formula; symmetry; case; theory; remark; result; experiment
Hg2Be3Se5; R3m; -; r²SCAN; -; "density 6.293 g/cm3; mean NN distance 2.331 Å; unit-cell edge length a 3.887 Å; unit cell dimension c 49.79 Å; mean Be-site bond distance (CN = 4) 2.313 Å"; -
MgBe3Se4; P-43m; -3% biaxial strain in the (001) plane; HSE06; -; "density 4.104 g/cm3; mean NN distance 2.270 Å; minimum first-shell distance around Be 2.241 Å; largest Be–ligand distance in the first coordination shell 2.260 Å; (001) out-of-plane strain 2.795 %"; -
tetragonal Ni4PtSi6W; P4mm, No. 99; -; GGA-PBEsol; -; "density 8.751 g/cm3; mean NN distance 2.359 Å; unit-cell edge length a 3.178 Å; unit cell dimension c 14.69 Å; mean W-site bond distance (CN = 6) 2.511 Å"; -
rhombohedral As2BiIn; R3m, No. 160; -; rev-vdW-DF2; -; "density 7.752 g/cm3; mean NN distance 2.884 Å; unit-cell edge length a 4.028 Å; unit cell dimension c 21.66 Å; mean In-site bond distance (CN = 3) 2.840 Å"; -
cubic Ni5V; F-43m, No. 216; -; r²SCAN; -; "density 8.629 g/cm3; mean NN distance 2.399 Å; unit-cell edge length a 6.424 Å; mean V-site bond distance (CN = 16) 2.693 Å"; -
LiCuS; Cmcm; -; r²SCAN; -; "density 3.874 g/cm3; mean NN distance 2.417 Å; unit-cell edge length a 3.851 Å; b 6.669 Å; unit cell dimension c 6.845 Å; mean Li-site bond distance (CN = 2) 2.805 Å"; -
trigonal C3Y2Zr; P-3m1, No. 164; -; r²SCAN; -; "density 5.559 g/cm3; mean NN distance 2.440 Å; unit-cell edge length a 3.486 Å; unit cell dimension c 8.659 Å; mean C-site bond distance (CN = 6) 2.479 Å"; -
tetragonal CrMg5Ni2O8; P4/mmm, No. 123; -; r²SCAN; -; "density 4.653 g/cm3; mean NN distance 2.061 Å; unit-cell edge length a 4.230 Å; unit cell dimension c 8.354 Å; mean Cr-site bond distance (CN = 6) 2.089 Å"; -
trigonal Mo2S2Se4Ti; P-3m1, No. 164; -; r²SCAN+rVV10; -; "density 5.727 g/cm3; mean NN distance 2.503 Å; unit-cell edge length a 3.350 Å; unit cell dimension c 18.49 Å; mean Mo-site bond distance (CN = 6) 2.551 Å"; -
monoclinic CoCu7; P2/m, No. 10; -; GGA-PBEsol; -; "density 9.329 g/cm3; mean NN distance 2.488 Å; unit-cell edge length a 4.375 Å; b 2.488 Å; unit cell dimension c 8.364 Å; cell angle beta (conventional cell) 99.92 degrees"; -
W3AlN4; Fmm2; -; r²SCAN; -; "density 13.31 g/cm3; mean NN distance 2.120 Å; unit-cell edge length a 5.717 Å; b 11.20 Å; unit cell dimension c 9.884 Å; mean Al-site bond distance (CN = 6) 2.141 Å"; -
rhombohedral P; R-3m, No. 166; started as C2/m; r²SCAN+D3(BJ); -; "density 2.882 g/cm3; mean NN distance 2.253 Å; unit-cell edge length a 3.355 Å; unit cell dimension c 21.97 Å; minimum nearest-neighbour distance for P 2.253 Å"; P (phase not stated): density 1.82 g/cm³ (300 K)
monoclinic AgCo2Cu; Cm, No. 8; -; r²SCAN; -; "density 9.448 g/cm3; mean NN distance 2.497 Å; unit-cell edge length a 7.393 Å; b 7.418 Å; unit cell dimension c 8.276 Å; cell angle beta (conventional cell) 116.4 degrees"; -
Ba2Ir2Al7Ga; P2/m; -; r²SCAN; -; "density 5.874 g/cm3; mean NN distance 2.673 Å; unit-cell edge length a 7.816 Å; b 4.142 Å; unit cell dimension c 8.013 Å; cell angle beta (conventional cell) 90.36 degrees"; -
trigonal Au7Mn2; P-31m, No. 162; -; r²SCAN; not the ground state; "density 15.90 g/cm3; mean NN distance 2.773 Å; unit-cell edge length a 5.144 Å; unit cell dimension c 6.785 Å; mean Mn-site bond distance (CN = 12) 2.868 Å"; -
Hf3In; P63/mmc; -; r²SCAN; -; "density 12.52 g/cm3; mean NN distance 3.120 Å; unit-cell edge length a 6.252 Å; unit cell dimension c 5.096 Å; mean Hf-site bond distance (CN = 12) 3.125 Å"; -
MoCr4Al; F-43m; +1.5% uniaxial strain along [110]; r²SCAN; -; "density 7.191 g/cm3; mean NN distance 2.504 Å; minimum first-shell distance around Al 2.772 Å; largest Al–ligand distance in the first coordination shell 2.934 Å; ⟨ε⊥⟩ -0.443 %"; -
monoclinic Ge2MgO5Sn2; Cm, No. 8; -; GGA-PBEsol; -; "density 5.012 g/cm3; mean NN distance 2.009 Å; unit-cell edge length a 13.04 Å; b 3.186 Å; unit cell dimension c 9.836 Å; cell angle beta (conventional cell) 127.8 degrees"; -
K2UO4; Cmmm; -; r²SCAN; -; "density 4.225 g/cm3; mean NN distance 2.239 Å; unit-cell edge length a 7.935 Å; b 10.66 Å; unit cell dimension c 3.532 Å; mean K-site bond distance (CN = 6) 2.755 Å"; -
cubic GeTe; Pm-3m, No. 221; -; r²SCAN; -; "density 6.762 g/cm3; mean NN distance 3.173 Å; unit-cell edge length a 3.664 Å; mean Ge-site bond distance (CN = 8) 3.173 Å"; GeTe (R3m): density 6.2 g/cm³ (approximate)
ZrRuCoMg; F-43m; -; GGA-PBEsol; -; "density 7.635 g/cm3; mean NN distance 2.690 Å; unit-cell edge length a 6.212 Å; mean Mg-site bond distance (CN = 8) 2.690 Å"; -
monoclinic Ag2SbSe4Sn; P2/m, No. 10; -; r²SCAN; -; "density 6.846 g/cm3; mean NN distance 2.847 Å; unit-cell edge length a 6.955 Å; b 4.059 Å; unit cell dimension c 7.047 Å; cell angle beta (conventional cell) 109.7 degrees"; -
tetragonal CaCrGe2Ir; I-4m2, No. 119; -; GGA-PBEsol; -; "density 8.124 g/cm3; mean NN distance 2.591 Å; unit-cell edge length a 4.066 Å; unit cell dimension c 10.62 Å; mean Cr-site bond distance (CN = 4) 2.451 Å"; -
monoclinic AgBiCa2S4; P2/m, No. 10; -; r²SCAN; -; "density 4.750 g/cm3; mean NN distance 2.823 Å; unit-cell edge length a 6.907 Å; b 4.043 Å; unit cell dimension c 6.975 Å; cell angle beta (conventional cell) 109.5 degrees"; -